Formula  System  Functional  Remark  Energy required to push the molecule through the adsorbed layer, relative to the gas [eV]
Mo(CO)6* on CO-precovered Mo(110), 9.1 CO nm⁻²  A = 1.75 nm²  RPBE//rev-vdW-DF2  a rough estimate, and no saddle; the path's top lies elsewhere  2.70
Al(C2H5)3 on the Al-terminated CuAl2(001) slab (θ phase, initial Cl adatom density 8.2 per nm²)  A = 1.46 nm²  RPBE//rev-vdW-DF2  a rough estimate, and no saddle  1.35